Computed values

Q: What does RPBE + defect scattering theory give for interstitial F next to a vacancy of Cu in CuAl2 (I4/mcm) (remark: not checked against measurements; only metastable, as the same atoms are lower as a pair)?
A: The isotropic average of the dilute-limit defect resistivity per at.% is 7.02 μΩ cm per at.%.

Task: estimate the LAK on r²SCAN geometries result for a Ga atom (bonded to 4 O; 2.75 Å from the defect) at an O vacancy with one H 3.9 Å away (charge -1; as H on metal; the missing O was bonded to 4 Zn; the metals nearest to the vacant site are Zn at 1.6 Å, Zn at 1.8 Å, Zn at 1.9 Å, Zn at 2.1 Å and Zn at 2.9 Å) in gallium zinc oxide (amorphous, 1 Ga per 2 Zn) (remark: such values missed their lab check; a learned potential made the glass; it may ionize in a larger cell; metals trap two of the electrons, and in HSE06 such forms are almost never as stable as charge +1).
Answer: ⁷¹Ga quadrupolar coupling constant C_Q 11.1 MHz

Q: What does RPBE give for zinc telluride (ZnTe) (F-43m) (fully relaxed (111)[1-10] shear deformation) (remark: not checked against measurements; another distortion may set in much earlier)?
A: The γ_eng at τ_peak is 38.5 %.

Task: estimate the transition-state theory on rev-vdW-DF2//r²SCAN+rVV10 result for the etch step *NH2 + *NH → *N + NH3(g) (NH3 forming from NH2 and a neighbouring NH; once the site has reacted with 3 HBr) on adsorbate-free β-Si3N4(0001) (1.50 nm² slab model) (remark: not checked against measurements; the initial surface may have a lower form; the products lie above the transition state; the surface is metastable, as it has a lower form).
Answer: log10 of the barrier-crossing rate constant in s⁻¹ at 25 °C -3.8, log10 of the barrier-crossing rate constant in s⁻¹ at 250 °C 3.5 and log10 of the barrier-crossing rate constant in s⁻¹ at 600 °C 7.4

Q: What does r²SCAN+rVV10 give for a C atom (in C4H13N2Si; bonded to 3 H and N; one of 4 alike) of reacted SiH(NMe2)3 (split into C4H13N2Si (on Hf and O) and C2H6N (on Hf)) on bare monoclinic HfO2(001) (coverage 0.95 per nm²) (remark: the surface is metastable, as it has a lower form; other products may be lower)?
A: The shortest C-H bond distance is 1.09 Å, the maximum C–H bond length is 1.10 Å, the d_C-N is 1.45 Å and the z coordinate relative to the highest non-hydrogen atom of the slab without adsorbate is 3.3 Å.

Task: estimate the transition-state theory on HSE06-D3(BJ)//r²SCAN+rVV10 result for the etch step (*O)2SiF2 + HF(g) + NH3(g) → (*O)SiF3 + *OH + NH3(g) (HF breaking the Si-O back bond, with NH3 as the proton's relay) on F-terminated α-quartz SiO2(0001) (9.7 F/nm²) (1.44 nm² slab model) (remark: r2SCAN+rVV10 missed its lab check on barriers; a barrierless path may exist; a higher saddle may lie on the way; the products lie above the transition state; the saddle covers only a later part of the step).
Answer: lg(k/s⁻¹) for surmounting the energy barrier from the path's initial geometry at 25 °C 10.7, lg(k/s⁻¹) for surmounting the energy barrier from the path's initial geometry at 250 °C 11.6 and lg(k/s⁻¹) for surmounting the energy barrier from the path's initial geometry at 600 °C 12.1

Task: estimate the r²SCAN ΔSCF on r²SCAN+rVV10 geometries result for a surface Ti atom (bonded to 5 O, and to O of the adsorbate; 1.6 Å below the adsorbate-free surface's top heavy atom) beside intact adsorbed MeCHO on OH-terminated anatase TiO2(001) (4.7 terminal OH nm⁻²) (surface concentration Γ = 0.78 nm⁻²) (remark: the real surface's full reconstruction is left out; its calibration, in a metal, may not carry over; at best metastable, as a reacted form is lower; less sure for a transition metal in a compound).
Answer: Ti 2p3/2 core ionization energy (relative to the vacuum level of the surface with no adsorbate, calibrated using one experimental peak) 463.45 eV

Task: estimate the LDA on r²SCAN+rVV10 geometries result for a freestanding (001)-oriented ZrO2 thin film 6 cation layers thick, cut from the ferroelectric orthorhombic Pca2_1 phase (polar axis [001], 1×2 slab with 2 OH⁻ added to the positively poled face and 2 H⁺ to the negatively poled face, 2 Zr replaced by Lu and 1 O removed per 53 Å² cell, Lu in the outermost cation layer of the negatively poled face) (remark: not checked against measurements).
Answer: Lu solution energy with bixbyite Lu2O3 as source and monoclinic ZrO2 as sink -0.209 eV per Lu

Task: estimate the harmonic transition-state theory on r²SCAN+rVV10//rev-vdW-DF2 result for the elementary step cyclo[C(CHCH2)CH(O)CHCHCH]* → cyclo[C(CHCH)CH(O)CHCHCH]* + H* on the Rh(100) surface (remark: the same calculation in rev-vdW-DF2 missed its lab check on barriers).
Answer: log10(k_f/s⁻¹) at 200 °C 9.6, log10(k_f/s⁻¹) at 300 °C 10.2, log10(k_f/s⁻¹) at 400 °C 10.6 and log10(k_rev/s⁻¹) at 300 °C, per site at unit coverages 7.9

Q: What does optB88-vdW//rev-vdW-DF2 give for the reaction Mo(CH3C(CH2)(CH3)N)((CH3)3CN)(N(CH3)2)2* → Mo((CH3)3CN)(N(CH3)2)2* + CH3C(CH2)(CH3)N* on Mo/N-terminated β-Mo2N(001) (remark: the same calculation in rev-vdW-DF2 missed its lab check)?
A: The E_TS − E_IS, with the adsorbed reactant as initial state is 1.14 eV.

Q: What does RPBE on rescaled rev-vdW-DF2 geometries give for Ir_W in WSi2(112) (tetragonal, Si-terminated, site depth 5.1 Å) (remark: the same calculation in rev-vdW-DF2 missed its lab check on pure metals)?
A: The Ir_W defect formation energy with chemical potentials from solid Ir and solid W is 0.08 eV.

Q: What does G0W0@r²SCAN + r²SCAN relaxation energies give for vanadium (V, which isn't a vacancy) on Al's site in InAl7N8 (Cm) (an ordered alloy, on the 4b site with 4 N neighbours at a mean 1.90 Å) (remark: less sure for a partly filled d or f shell; the host's gap may be too narrow; not converged with the cell's size; not checked against measurements)?
A: The (+1/+2) defect level above the top of the valence band is 1.71 eV.

Task: estimate the BEEF-vdW + harmonic transition-state theory on rescaled rev-vdW-DF2 geometries and vibrations result for H diffusion toward the bulk at the Mo(111) surface (H adlayer of 9.7 atoms nm⁻² (5 per cell), least tightly bound atom moving from its most stable site up to 2.15 Å deep into the most stable site between 2.15 and 4.3 Å deep, others staying on the surface, no tunneling) (remark: not checked against measurements).
Answer: log₁₀ k (T = 200 °C, k in s⁻¹) 11.5, log₁₀ k (T = 300 °C, k in s⁻¹) 11.9 and log₁₀ k (T = 400 °C, k in s⁻¹) 12.1

Q: What does r²SCAN+rVV10//rev-vdW-DF2 give for Ta(CH3)3Cl2* → Ta(CH3)3Cl* + Cl* over Al-terminated Al3Ta(110) in the presence of 3.6 CH3CH(CH2)CH3 per nm² (lateral cell area: 1.4 nm²) (remark: the same calculation in rev-vdW-DF2 missed its lab check on clean surfaces' barriers; the barrier may be too high, as the path starts above the reactants' lowest state; the saddle has no imaginary mode on a rigid slab; the layer rearranges into a higher form than its reference, and a lower one may exist; it binds differently on the clean surface)?
A: The transition-state destabilization relative to the clean surface, both energies referenced to the gas (positive = less stable) is 0.73 eV.

Q: What does DFT-HSE06 give for an N dangling bond bonded to two Si and one Ga, close to the interface of Si3N4 on polar Al0.25Ga0.75N faces (within amorphous Si3N4, 1.3 Å from interface 1 (Al0.25Ga0.75N (0001), metal face, against Si3N4)) (remark: one site in one model; the carrier is trapped on other atoms nearby; involves a charge at which the stack's own anions bond to each other; this method missed its lab check)?
A: The E(+1/0) − E_V, with E_V of Al0.25Ga0.75N is 1.20 eV, the E_c − E(+1/0), Al0.25Ga0.75N is 2.52 eV, the (+1/0) charge transition level above the a-Si3N4 VBM is 0.52 eV and the thermodynamic transition level (+1/0), energy below the conduction band minimum of amorphous Si3N4 is 3.92 eV.

Task: estimate the DFT-HSE06 result for an O atom (bonded to 2 Si at 1.62 to 1.65 Å with an angle of 146°; 3.3 Å from the defect's centre; 0.7 Å into the amorphous SiO2 from the interface) at a Si dangling bond (backed by two Si and one Ge) with added F (charge 0; 0.3 Å into the Si0.75Ge0.25 from the interface) in a stack of SiO2 on Si0.75Ge0.25(110) biaxially strained to the Si lattice constant (remark: one small model of the interface).
Answer: q_O (IAO, ground state) -0.89 e

Q: What does DFT-HSE06 give for Pd on Si's site in 4H-SiC (P63mc) (4H polytype, charge 0, spin 1, on the hexagonal site of Si, about Cs symmetry, nucleus: Si with 4 C at 1.85 to 1.90 Å, 3.11 Å from the atom with the most spin, mean of 2 alike) (remark: the ground state is unsure)?
A: The site spin magnetisation (Voronoi-cell integration) is 0.015 electrons, the s-orbital spin population in the atom's PAW sphere is -0.002 electrons, the site-projected net spin of p character (PAW sphere) is -0.004 electrons and the N_d↑ − N_d↓ in the atom's PAW sphere is 0.009 electrons.

Q: What does DFT-HSE06 give for a Si dangling bond backed by two Si and one Ge near the SiO2/Si0.5Ge0.5(001) interface, with the Si0.5Ge0.5 strained to Si (0.8 Å into the Si0.5Ge0.5 from interface 2, total charge 0, reaction: Si• + NH3 → Si-NH2 + H) (remark: one path at one site in one model; the bonds that change differ from those named; the released atom ends up bonded, not free; not checked against measurements)?
A: The barrier for the forward reaction is 1.74 eV, the reverse energy barrier is 0.90 eV and the energy difference between final and initial states, E_f − E_i is 0.84 eV.

Task: estimate the PW6B95-D3(BJ)//ωB97X-D3(BJ) result for the reactant complex of the gas-phase oxidative addition Ir(C2H4)(acac) + HI → IrH(C2H4)(acac)I (singlet; acac: acetylacetonate) (remark: not checked against measurements).
Answer: ΔH_298 with respect to the isolated reactants -112.0 kJ mol⁻¹

Q: What does PBEsol ΔSCF on r²SCAN+rVV10 geometries give for a C atom (in C6H18N3Zr; bonded to 3 H and N; one of 6 alike) of the adsorbed product of the step Ge-H* + Zr(NMe2)4 → Ge-Zr(NMe2)3* + HNMe2 on H-terminated Ge(100)-(2×1) (one H per dimer atom) (surface concentration Γ = 0.78 nm⁻²) (remark: its lab check passed, but had no case like this; the product may have lower forms)?
A: The C 1s core ionization energy (relative to the vacuum level of the surface with no adsorbate, calibrated using one experimental peak) is 290.89 eV.

Task: estimate the r²SCAN with semicore states result for an O atom (bonded to 4 Zn at 1.90 to 1.97 Å) in indium zinc oxide (amorphous, 1 In per 5 Zn) (defect-free, melt-quenched sample 5) (remark: such values missed their lab check; a learned potential made the glass).
Answer: C_Q(¹⁷O) 1.53 MHz

Q: What does r²SCAN+rVV10 give for polar orthorhombic (Pca21) Hf0.5Zr0.5O2 with Ca on 6.25% of the cation sites and compensating vacancies on 3.12% of the O sites ((111) film at 0% biaxial strain, one quasi-random Hf15Zr15Ca2O62 cell, uniform polarization reversal through the tetragonal structure) (remark: this method missed its lab check; the tetragonal structure is distorted; real films switch at far lower fields)?
A: The intrinsic E_c from the steepest slope of the path (forward) is 12.1 MV/cm and the homogeneous-switching coercive field from the path's steepest slope, backward is 8.3 MV/cm.

Task: estimate the RPBE//rev-vdW-DF2 result for the reaction Sc(cyclo[CCHCHCHCH])(Me-amd)(Cp)* → Sc(Me-amd)(Cp)* + cyclo[CCHCHCHCH]* on Sc/Si-terminated ScSi(010) (axes c < a < b) (Me-amd: N,N'-dimethylacetamidinate) (remark: an adsorbate's ring lies on the surface, and has nearly left its metal; the saddle is mainly another motion than the bond's breaking).
Answer: E_TS − E_IS, with the adsorbed reactant as initial state 0.16 eV

Q: What does r²SCAN with half a core hole give for an O atom (neighbours Ga at 1.81 Å (which has 3 O), Ga at 1.91 Å (4 O), In at 2.22 Å (5 O); 3.14 Å from the defect) at an O vacancy (charge +2; the missing O was bonded to 1 In and 1 Ga; nearest metals In at 2.4 Å, Ga at 2.5 Å, In at 3.0 Å, Ga at 3.3 Å and Zn at 3.3 Å) in reduced-density amorphous InGaZnO4 (ρ = 4.75 g cm⁻³) (remark: such values missed their lab check; a learned potential made the glass; includes a lasting rearrangement of the glass)?
A: The ΔE_onset (O K-edge XAS, relative to the same atom without the defect) is -0.24 eV and the E_centroid(with defect) − E_centroid(without defect) for the same atom's O K-edge absorption is -0.13 eV.

Task: estimate the rev-vdW-DF2//r²SCAN+rVV10 result for the reaction Mg(C5H5)2(g) → MgC5H5* + C5H5* (dissociative adsorption; MgC5H5 goes to the In atom and C5H5 to the P atom) at two top atoms that face each other across a trough (bare In and bare P) on clean (110)-oriented InP surface (lateral cell area of 1.47 nm²) (remark: not checked against measurements).
Answer: precursor-state adsorption energy before reaction (negative = bound) -0.95 eV and energy of reaction, from isolated reactants to product 0.15 eV

Q: What does DFT-r2SCAN give for an O atom (bonded to 1 In and 2 Ga; 2.99 Å from the defect) at an O vacancy (charge 0; the missing O was bonded to 2 In and 1 Zn; nearest metals In at 1.7 Å, In at 1.9 Å, Zn at 2.0 Å, Zn at 2.9 Å and Ga at 3.6 Å) in amorphous In-Ga-Zn oxide (In:Ga:Zn = 2:1:2) (remark: such values missed their lab check; a learned potential made the glass)?
A: The C_Q(¹⁷O) is 4.27 MHz and the asymmetry parameter of the nuclear quadrupole interaction is 0.48.

Task: estimate the DFT-HSE06 result for Zn on Al's site next to Zn on Al's site in α-Al2O3 (R-3c) (charge +1, spin 3/2, about C1 symmetry, nucleus: O with 3 Al at 1.89 to 1.98 Å and 1 Zn at 2.09 Å, 2.57 Å from the atom with the most spin) (remark: the ground state is unsure).
Answer: ¹⁷O isotropic hyperfine coupling constant -10.7 MHz, A_dip(¹⁷O) (A∥ = A_iso + 2A_dip) -16.7 MHz, ¹⁷O quadrupole coupling constant -5.33 MHz, nuclear quadrupole coupling asymmetry η 0.51, site spin magnetisation (Voronoi-cell integration) 0.304 electrons and s-orbital spin population in the atom's PAW sphere 0.006 electrons

Q: What does DFT-HSE06 give for an O vacancy with added S near the interface of amorphous ZrO2 on amorphous Al2O3 (0.1 Å into the amorphous Al2O3 from interface 1) (remark: one site in one model; the defect moves or rebonds away from this site; this method missed its lab check)?
A: The isotropic S-33 hyperfine coupling constant of the atom with the largest spin density, charge state +5 is 41.2 MHz.

Task: estimate the harmonic transition-state theory on r²SCAN+rVV10//rev-vdW-DF2 result for adsorbed RuH2(PF3)4 splitting into adsorbed RuH2(PF3)3 and adsorbed PF3 on the Al-terminated (100) facet of RuAl, precovered with 1.9 CH3CH(CH2)CH3 nm⁻² (lateral cell area: 1.61 nm²) (remark: the same calculation in rev-vdW-DF2 missed its lab check on clean surfaces' barriers; any barrier to entering the layer is left out; may be too fast, as any rise to the separated fragments isn't counted; further bonds break past the saddle).
Answer: log10(s_r) at 300 °C, with s_r the reactive sticking coefficient without blocking by the layer -3.2

Task: estimate the binary-encounter-Bethe (BEB) theory on G0W0 levels//ωB97X-D3(BJ) result for gaseous BMe2(PH3) (name: dimethyl(phosphine)boron) (remark: not checked against measurements).
Answer: electron-impact total ionization cross section (TICS) at 8 eV 0.511 Å², electron-impact total ionization cross section (TICS) at 10 eV 0.995 Å², electron-impact total ionization cross section (TICS) at 12 eV 1.57 Å², electron-impact total ionization cross section (TICS) at 15 eV 3.11 Å², electron-impact total ionization cross section (TICS) at 20 eV 6.61 Å² and electron-impact total ionization cross section (TICS) at 30 eV 11.2 Å²

Task: estimate the DFT-r2SCAN result for an O atom (bonded to 1 In and 2 Ga; 3.83 Å from the defect) (the lower in coupling of 2 such) at interstitial H (charge +1; as a hydroxyl; nearest metals Ga at 2.5 Å, In at 2.6 Å, In at 2.6 Å, In at 2.8 Å and Zn at 3.2 Å) in amorphous phase of In-Ga-Zn-O with 2:3:1 cation stoichiometry (remark: such values missed their lab check; a learned potential made the glass; includes a lasting rearrangement of the glass).
Answer: C_Q(¹⁷O) 4.57 MHz and asymmetry parameter of the nuclear quadrupole interaction 0.49

Q: What does ωB97X-D3(BJ) give for the transition state of the gas-phase protolysis Sc(MeCp)3 + HI → Sc(MeCp)2I + MeCpH (singlet path; MeCpH: 1-methylcyclopentadiene)?
A: The imaginary frequency magnitude is 81 cm⁻¹ and the Hirshfeld charge of the first reactant fragment is -0.05 e.